First-principles data

amorphous Ge25Si20Ga11Se44 by r2SCAN (remark: a learned potential made the glass) → total dielectric constant (electronic + ionic) 14.5
Ga₂₀Ge₁₈S₆₂ glass by r2SCAN (remark: a learned potential made the glass) → total dielectric constant (electronic + ionic) 9.47
42.5Ga₂O₃·50.7ZnO·6.7In₂O₃ glass by r2SCAN (remark: a learned potential made the glass) → total dielectric constant (electronic + ionic) 12.4
60La₂O₃·40Nb₂O₅ glass by r2SCAN (remark: a learned potential made the glass) → total dielectric constant (electronic + ionic) 22.1
Si₄₆N₄₆H₈ glass (mass density 2.984 g cm⁻³) by r2SCAN (remark: a learned potential made the glass) → total dielectric constant (electronic + ionic) 9.94
amorphous Ge32In16Se52 by r2SCAN (remark: a learned potential made the glass) → total dielectric constant (electronic + ionic) 21.6
amorphous Sb25Ge11Se35Te29 by r2SCAN (remark: a learned potential made the glass) → total dielectric constant (electronic + ionic) 24.3
76Ta₂O₅·24La₂O₃ glass by r2SCAN (remark: a learned potential made the glass) → total dielectric constant (electronic + ionic) 21.1
95.3SiO₂·4.7Al₂O₃ glass by r2SCAN (remark: a learned potential made the glass) → total dielectric constant (electronic + ionic) 3.97
75HfO₂·21.2Y₂O₃·3.8Nb₂O₅ glass by r2SCAN (remark: a learned potential made the glass) → total dielectric constant (electronic + ionic) 20.9
amorphous Zn50Ga26Ge24 oxide by r2SCAN (remark: a learned potential made the glass) → total dielectric constant (electronic + ionic) 11.1
Al₀.₇Si₀.₃O₁.₁N₀.₃₆₇ glass by r2SCAN (remark: a learned potential made the glass) → total dielectric constant (electronic + ionic) 8.17
26.9Li₂O·46.2SiO₂·20.8B₂O₃·6.2Al₂O₃ glass by r2SCAN (remark: a learned potential made the glass) → total dielectric constant (electronic + ionic) 6.12
59.9SiO₂·19.8La₂O₃·20.4TiO₂ glass by r2SCAN (remark: a learned potential made the glass) → total dielectric constant (electronic + ionic) 13.2
amorphous Si61Al39 oxynitride with 61% N by r2SCAN (remark: a learned potential made the glass) → total dielectric constant (electronic + ionic) 8.31
Ge₂₅Te₁₅Se₆₀ glass by r2SCAN (remark: a learned potential made the glass) → total dielectric constant (electronic + ionic) 10.0